DFT results

compound	space group	system	functional	result
La2SnCl2	R-3m	-	r²SCAN+rVV10	theoretical density 4.78 g cm⁻³; energy above the lowest-energy combination of other phases 77 meV atom⁻¹; cohesive energy per atom 4.82 eV/atom
Ce2CrN3	Immm, #71	-	r2SCAN	magnetic moment 0.00 Bohr magnetons per atom
HeFeF3	Pm-3m	-	r²SCAN+U	formation energy per atom -2.10 eV/atom
NaNb3O8	Ibam	-	r2SCAN	formation energy per atom -2.83 eV/atom
Sm2MnTcO6	P21/c, #14	-	HSE06	theoretical density 7.41 g cm⁻³; energy above the lowest-energy combination of other phases -17 meV atom⁻¹
CsMnHP3O10	C2, #5	-	r²SCAN+U	magnetic moment 0.00 Bohr magnetons per atom
ordered Ge0.6Si0.4O2	P-6, #174	-	PBE	magnetic moment 0.00 Bohr magnetons per atom
FeRhGe	F-43m, #216	-	r2SCAN	formation energy per atom -0.20 eV/atom
hexagonal antiperovskite Ba3SbN	P63/mmc, #194	-	r²SCANh	formation energy per atom -1.10 eV/atom
InRe3Te4Br2	C2/m, #12	-	HSE06	theoretical minimum direct band gap 1.63 eV
CoVCl6	R3, #146	-	r²SCAN+U	atomic volume 24.2 A^3/atom
FeCoSi	P-3m1, #164	double counting: fixed, kelvin: 600	PBEsol+DMFT at 600 K with a fixed double counting	share of the density of states projected onto magnetic ions at the poorer gap edge in dynamical mean-field theory (0 if there is no gap or a wide band sets it) 0.0 %